Computed values

LDA predicts that ordered Sr₀.₅Ca₀.₅F₂ [P4/mmm] has a mixing energy relative to CaF₂ and SrF₂ in the Fm3̄m structure of 15.88 meV/atom.